Simulation summary

When Mn2BO4 (Pnma, orthorhombic) is calculated with r²SCAN+U, the calculated Eg^dir is 1.19 eV.

When the (102) surface plane of BaCoZnAs2 (I-4m2, tetragonal) is calculated with DFT (PBEsol), the γ_surf is 0.7 J m-2.

We ran r²SCAN+DMFT at 600 K with a fixed double counting on Y12Fe5Pb (Immm, orthorhombic) (double counting: fixed, bands: r2scan, kelvin: 600) and found that its magnetic-ion share of the DMFT DOS at the gap edge where that share is smaller (0 if gapless or if a wide band sets the gap) is 0.00 %.

When LiMgNbO4 (P4122) is calculated with G0W0@r²SCAN, the offset of the lowest direct bandgap above the fundamental bandgap in one-shot GW before excitonic corrections is 0.04 eV.

When Cu2Ni2Fe5O12 (C2/m, monoclinic) is calculated with r2SCAN meta-GGA, the V/N is 10 Å^3/atom.

When TmB18C3 (C2/c, monoclinic) is calculated with r2SCAN meta-GGA (remark: 4f moments left out), the magnetization M is 0.0 Bohr magnetons per atom.

We ran r²SCAN+DMFT at 600 K with a fixed double counting, paramagnetic on ThHf2Fe9 (R-3m, rhombohedral) (double counting: fixed, kelvin: 600) and found that its DMFT gap in the paramagnetic phase is 0.0 eV, its maximum single-axis long-lived local moment of the paramagnetic phase from DMFT is 1.31 μ_B and its largest instantaneous local magnetic moment along one axis from DMFT is 2.13 μ_B.

We ran r²SCAN+U on Cu5FeSc6O13 (P-6m2, hexagonal) and found that its E(trial's own order) − E(lowest order found, collinear or not) is 19.7 meV per magnetic atom, its energy gain of noncollinear order at fixed geometry is 22.9 meV per magnetic atom, its angle between the nearest non-collinear spins is 120 °, its energy gain of noncollinear order over the lowest collinear state is 19.7 meV per magnetic atom, its noncoplanar stabilization energy relative to the most stable coplanar or collinear spin configuration is 0.0 meV per magnetic atom and its stabilization energy of the lowest collinear or noncollinear state relative to the ferromagnet is 279 meV per magnetic atom.